First-principles data

| Crystal | Symmetry | Case | experimental value | Theory | Remark | Result |
|---|---|---|---|---|---|---|
| Mg4 Mn1 O8 Ti1 | P2/m, monoclinic | - | - | r²SCAN+U | - | enthalpy of formation -2.56 eV per atom |
| Cu2 Mg1 Sn1 Te4 | I-42m, tetragonal | temperature: 900, bands: hse06, carriers: electrons, doping: 19 | - | AMSET without the carriers' screening of phonons (r²SCAN's bands fitted to HSE06's, with spin-orbit coupling) | - | intrinsic electron–polar-phonon scattering rate at 900 K 47.3 per ps; thermoelectric power from AMSET for 10¹⁹ electrons/cm³ at 900 K -357 uV/K |
| Au3 Cd5 Rb1 (131) | Cmcm, orthorhombic | - | - | r2SCAN meta-GGA | - | E_surf 0.55 J/m^2 |
| Mn1 S14 Si2 Y6 | P3, trigonal | - | - | r2SCAN meta-GGA | the magnetic order is undecided | largest local moment 4.25 Bohr magnetons; saturation magnetization 0.12 T; energetic preference for ferromagnetism over the lowest-lying alternative ordering -2 meV per magnetic atom |
| Ag1 Co1 F6 | P-1, triclinic | - | - | r²SCAN+U | - | largest local moment 2.97 Bohr magnetons; saturation magnetization 0.00 T; energetic preference for ferromagnetism over the lowest-lying alternative ordering -3 meV per magnetic atom |
| Hf2 O1 | Pnnm, orthorhombic | - | - | phonons alone in r²SCAN, at 300 K | - | r2SCAN electron mean free path at 300 K 10.6 nm |
| Mg1 N2 Zr1 | R-3m, rhombohedral | - | - | HSE06 hybrid DFT | - | calculated band gap 2.08 eV |
| Ge3 Y5 (10-11) | P6_3/mcm, hexagonal | - | - | r2SCAN meta-GGA | - | work function Φ 3.09 eV |
| N3 Sc2 Ti1 | C2/m, monoclinic | spin-orbit: if heavy | - | anisotropic Eliashberg theory in r²SCAN | - | anisotropic Migdal–Eliashberg critical temperature T_c (r²SCAN, SOC-corrected where applicable) 0.3 K |
| Ag2 Hg1 S2 Se2 Si1 | C2, monoclinic | - | - | HSE06 hybrid DFT | - | enthalpy of formation -0.40 eV per atom |
| B1 Bi1 Co2 O10 P2 | P2_1/m, monoclinic | - | - | r²SCAN+U | - | enthalpy of formation -2.16 eV per atom |
| Se2 Te1 Tl1 (1-10) | P-1, triclinic | - | - | r²SCAN+rVV10 | perhaps lowered by a distortion | E_surf 0.25 J/m^2 |
| Ag1 N2 P1 (112) | I-42d, tetragonal | - | - | r²SCAN+rVV10 | - | E_surf 1.97 J/m^2 |
| YAu2Zn3 | P6/mmm | (21-30) surface | - | r2SCAN meta-GGA | - | E_surf 1.24 J/m^2 |
| ErRu2IrB2 | Cmmm | - | - | r2SCAN meta-GGA | - | mass density 12.42 g/cm3; energy above the lowest-energy combination of other phases 9 meV/atom; density of states at the Fermi energy 0.51 per eV per atom |
| rhombohedral bismuth ferrite | - | - | static permittivity 40 (300 K, at 9.4 GHz) | r²SCAN, with HSE06's ε∞ | - | static dielectric constant κ 43.3 |
| Ag3 In1 Zn1 | P2_13, cubic | - | - | DFT (PBEsol) | - | atomic volume 17.2 Å³/atom |
| Fe1 Li1 P1 | P4/nmm, tetragonal | - | - | Meep, on r²SCAN+rVV10 | - | WGP extinction ratio at 365 nm 18.1 dB; optical transmission through the wire-grid polarizer (WGP) at 365 nm 64 % |
| Ge1 In3 O6 | R-3, rhombohedral | - | - | phonons alone in PBEsol, at 300 K | - | electron MFP at 300 K 17.0 nm |
| In2 Mg1 Y3 | P-3m1, trigonal | - | - | r2SCAN meta-GGA | - | atomic volume 26.6 Å³/atom |
| trititanium pentoxide (101) | C2/m, monoclinic | - | - | r2SCAN meta-GGA | - | work function Φ 3.25 eV |
| Cd1 Cs2 O4 Sn1 | I-4, tetragonal | - | - | r2SCAN meta-GGA | - | shear modulus G 15 GPa; Young's modulus of elasticity 41 GPa |
| Cs1 Cu1 O1 | Cmcm, orthorhombic | - | - | HSE06 hybrid DFT | - | highest Γ-point phonon frequency without LO–TO splitting (HSE06) 613 cm-1; HSE06 integrated intensity of the strongest infrared band 234 km/mol per formula unit; total IR intensity per unit volume (HSE06) 6.48 km/mol per Å³; HSE06 IR intensity ratio I_max/ΣI 45 %; HSE06 frequency of the most intense IR mode 581 cm-1 |
| P2 Rb2 Sn1 | Ibam, orthorhombic | - | - | r²SCAN+rVV10 | - | net magnetization 0.00 μB/atom |
| Cu2 Hg1 S4 Si1 | I-42m, tetragonal | - | - | r2SCAN meta-GGA | - | shear modulus G 30 GPa; Young's modulus of elasticity 81 GPa |
| Ba1 Ga4 Sr2 | Immm, orthorhombic | - | - | r2SCAN meta-GGA | - | K_0 35 GPa |
| Zr2Zn2Al | I4/mmm | - | - | G₀W₀@r²SCAN | - | G0W0 electron lifetime at 2 eV 6.5 fs; electron inelastic mean free path λ at 2 eV in the G0W0 approximation 3.9 nm; electron inelastic mean free path λ at 5 eV in the G0W0 approximation 1.0 nm; G0W0 quasiparticle lifetime of holes 2 eV below the Fermi level 4.8 fs; hot-hole inelastic mean free path λ_h at 2 eV from one-shot GW 2.1 nm |
| B2 La3 N3 Ni2 (112) | I4/mmm, tetragonal | no spin | - | r2SCAN meta-GGA | - | E_surf 0.98 J/m^2 |
| scheelite calcium tungstate | - | - | thermal conductivity 4.6 W/(m K) (single crystal) | Boltzmann equation in the hybrid HSE06 | - | κ_C/(κ_P + κ_C) at 300 K (phonon BTE, HSE06) 14.64 %; HSE06 anisotropy ratio (max/min) of the lattice thermal conductivity at 300 K 1.05; HSE06 lattice thermal conductivity along the least conductive direction at 300 K 2.30 W/m-K; mean phonon Γ/ω (HSE06, 300 K) 3.2 %; average lattice thermal conductivity at 300 K from the Boltzmann transport equation (HSE06) 2.37 W/m-K |
| B1 aluminum nitride | - | - | AlN (hexagonal, P63mc): thermal conductivity 285 W/(m K) | r2SCAN meta-GGA | - | lattice thermal conductivity along the a axis at 300 K from the Boltzmann transport equation with r2SCAN 75.33 W/m-K; b-axis lattice thermal conductivity at 300 K from the Boltzmann transport equation with r2SCAN 75.33 W/m-K; lattice contribution to the c-axis thermal conductivity at 300 K from Boltzmann transport theory at the r2SCAN level 75.33 W/m-K; thermal-conductivity-weighted median phonon mean free path at 300 K from r2SCAN BTE calculations 66.2 nm; isotropic average of the lattice thermal conductivity tensor at 300 K without isotopic disorder (phonon Boltzmann equation, r2SCAN meta-GGA) 75.37 W/m-K; proportion of heat-carrying phonon scattering due to four-phonon interactions in an r2SCAN BTE calculation at 300 K 5.6 % |
| Ca1 Cu3 Ni2 | Cmmm, orthorhombic | - | - | r2SCAN meta-GGA | - | K_0 121 GPa |
| rock-salt MgSe | Fm-3m | - | - | r2SCAN meta-GGA | - | net magnetization 0.00 μB/atom |